- Zn4S3Cl2 in Cmc21, (010) surface: r²SCAN+rVV10 surface energy 0.17 J/m2
- hexagonal Rb₂Na in P6₃/mmc, (11-26) slab: r²SCAN+rVV10 (remark: perhaps lowered by a distortion) surface energy 0.09 J/m2
- Cs2PtGe2 in P-1, (011) surface: r²SCAN+rVV10 surface energy 0.39 J/m2
- orthorhombic Rb₂CuTaSe₄ in Fddd, (111) slab: r²SCAN+rVV10 surface energy 0.54 J/m2
- LuCo2P2 in I4/mmm, (103) surface: r2SCAN surface energy 1.46 J/m2
- triclinic CsCdZn₃Ga₃Al₂Te₃Se₉ in P1, (010) slab: r²SCAN+rVV10 (remark: may be polar) surface energy 0.73 J/m2
- monoclinic Al₂Te₃ (aluminium telluride) in Cc, (100) slab: r²SCAN+rVV10 (remark: may be polar) surface energy 0.52 J/m2
- rhombohedral Y₆Pt₇Ag in R-3, (21-30) slab: r2SCAN surface energy 1.27 J/m2
- Lu12Zr11PO41N in Cm, (30-1) surface: r2SCAN (remark: may be polar) surface energy 1.26 J/m2
- monoclinic Rh₂SnAs in P2₁/m, (011) slab: r²SCAN+rVV10 surface energy 1.52 J/m2
- tetragonal NiTe (nickel(II) telluride) in P4/nmm, (001) slab, no spin: PBEsol surface energy 0.22 J/m2
- cubic B₄AsP₃ in P-43m, (100) slab: r²SCAN+rVV10 surface energy 2.54 J/m2